Calculated properties

[DD-PBE0 on HSE06 geometries] diamond cubic silicon in Fd-3m, C interstitial (C_i), charge -1, spin 1/2, about Cs symmetry, nucleus: Si with 4 Si at 2.33 to 2.36 Å, 5.49 Å from the atom with the most spin, mean of 2 alike (remark: the isotropic part lacks core polarization): isotropic part of the ²⁹Si hyperfine tensor = -21.6 MHz, A_dip(²⁹Si) (A∥ = A_iso + 2A_dip) = -0.72 MHz